## In3Rh4Y (R-3m)
r2SCAN results
mean interband ε″ (800–2500 nm): 26

## C7H7BO3 (Cc)
r2SCAN+rVV10 shifted to the HSE06 gap results
n(0): 1.81
ion-clamped dielectric constant: 3.27
index of refraction at 589 nm: 1.88
long-wavelength refractive-index anisotropy: 0.498
refractive-index anisotropy at 589 nm: 0.593
Abbe number (ν_d): 14